Calculated properties

1. TiSi2 (Fm-3m, cubic): DFT-PBE (remark: doubtful: it includes the strain energy of another functional's geometry) ΔE relative to Fddd 707.0 meV atom⁻¹
2. alpha-cristobalite SiO2: non-SCC DFTB (tight binding) ΔE relative to Fddd -12.63 meV atom⁻¹